DFT results

Task: estimate the hybrid DFT (HSE06) result for TaNb2N3 in P4/mmm.
Answer: min. optical phonon freq. at Γ (imag. as negative) 138.7 cm^-1

Task: estimate the DFT (PBEsol) result for CrV in Pm-3m, No. 221.
Answer: K0 240 GPa